Q: What does GLLB-SC give for ordered Ge₁.₅Si₁.₅N₄ [C2] (-0.5% strain applied along the [100] axis)?
A: The me* is 0.34 m_0.

Task: estimate the PW91 result for Al1 Ga2 N3 [Imm2].
Answer: me* 0.22 m_0

Q: What does PBE give for HfSn3O8 [Pmm2]?
A: The me* is 0.22 m_0.

Q: What does r²SCAN+rVV10 give for Mg2HgZnS4 [Cm]?
A: The me* is 0.41 m_0.

Task: estimate the PBEsol result for rutile germanium oxide [P4₂/mnm] (under biaxial strain of -3% in the (001) plane).
Answer: me* 0.22 m_0

Task: estimate the LDA result for Co1 Ga1 Na2 O4 [P3̄m1].
Answer: me* 1.83 m_0

Task: estimate the PBE+D3(BJ) result for Se1 Si1 Sr3 [P3m1] (at 4 GPa).
Answer: me* 0.26 m_0

Task: estimate the r2SCAN result for cubic BaTiO3 [Pm-3m] (-3.6% uniaxial strain along [110]).
Answer: me* 0.62 m_0
When unstrained BaTiO3 (P4mm) is measured, the electron mass is 6.5 m_e.

Task: estimate the PBEsol result for O6 Th1 Zr2 [C2/m].
Answer: me* 1.49 m_0

Task: estimate the AM05 result for dolomite-type CaB₂SnO₆.
Answer: me* 0.75 m_0

Q: What does PBEsol give for strontium zirconium oxide [I4/mcm] (same cell size and shape as BaZrO₃)?
A: The me* is 0.63 m_0.

Q: What does rVV10 give for Ge2 Pb1 Se4 Sn1 [Pm] (+2.25% (001) biaxial strain, out-of-plane dimension fixed) (remark: doubtful)?
A: The me* is 0.34 m_0.

Q: What does rev-vdW-DF2 give for WMoTe4 [P-6m2] (+3% biaxial strain in the (0001) plane)?
A: The me* is 0.73 m_0.

Q: What does PBEsol give for Bi1 Ga1 O3 [P6₃/mmc]?
A: The me* is 0.30 m_0.

Q: What does rSCAN give for a nanosheet of S8 Sn3 Ti1 (same cell size and shape as ZrSn₃S₈)?
A: The me* is 0.49 m_0.

Task: estimate the PBEsol result for ordered Ba₀.₅Ca₀.₅Sb₂O₆ [P3̄1m].
Answer: me* 0.41 m_0

Q: What does GLLB-SC give for a nanosheet of ordered InTe₀.₅Se₀.₅?
A: The me* is 0.20 m_0.

Q: What does GLLB-SC give for RbAgIn2Br8 [P-1]?
A: The me* is 0.42 m_0.

Q: What does PBEsol give for rutile SnO2 [P42/mnm]?
A: The me* is 0.19 m_0.
When SnO2 (P42/mnm) is measured, the electron mass is 0.3 m_e (density-of-states).

Task: estimate the r2SCAN result for La3 O6 Y1 [Pm].
Answer: me* 1.29 m_0

Q: What does PBE give for ordered CuGa₀.₅Al₀.₅S₂ [I4̄] (under biaxial strain of +0.75% in the (001) plane)?
A: The me* is 0.17 m_0.

Q: What does mBJ give for SnGeS4 [I-4] (+1.6% uniaxial strain along [100])?
A: The me* is 0.56 m_0.

Q: What does PBE+D3 give for MgSnO3 [R32]?
A: The me* is 0.25 m_0.

Task: estimate the r2SCAN result for O6 Pb2 Sn1 Ti1 [P4/mmm].
Answer: me* 0.79 m_0